Computed values

compound; case; functional; remark; result
β-Si₃N₄(0001) surface with OH and NH densities of 6.0 and 6.0 nm⁻², respectively; reaction N-H* + HfCl4 → N-HfCl3* + HCl, 1.50 nm² cell; r2SCAN+rVV10; "this method missed its lab check on barriers; a higher saddle may lie on the way; a lower path may exist; includes a surface proton's move; other bonds change too; the slab has a lower form"; surface reaction barrier starting from the adsorbed state 2.62 eV
(001)-oriented anatase TiO₂ after surface hydroxylation (4.7 × 10¹⁴ terminal OH groups/cm²); "surface Ti atom (bonded to 5 O; 1.7 Å below the surface's top heavy atom; one of 9 alike)"; r2SCAN ΔSCF on r2SCAN+rVV10 geometries; "the real surface's full reconstruction is left out; its calibration, in a metal, may not carry over; less sure for a transition metal in a compound"; E_B(Ti 2p3/2) (E_vac = 0, calibrated to one experimental line) 463.21 eV